Computed values

r2SCAN predicts that the TaNbNi2Al4 (010) surface [#8] (9.4 Å film) has a density of states within about 0.2 eV of the Fermi energy of 0.677 states/eV per atom.
HSE06 gives a slab cut parallel to the (10-10) plane of Pd2AuCuSn4 (about 11 Å thick, with Sb for the outermost Sn) a theoretical VBM–CBM gap of 0.00 eV.
LDA gives a neutral Zn-on-Mg antisite (site 2 of 2) in MgZnO2 [Cmmm] (24-atom cell, from the pure elements) (remark: doubtful: it includes the strain energy of another functional's geometry) an energy of formation of 2.94 eV.
PBEsol predicts that a Cl-on-Se substitution (ClSe) (site 4 of 4) in BeZn3Se4 [#160] (1 in 16) has an energy of substitution of 1.37 eV.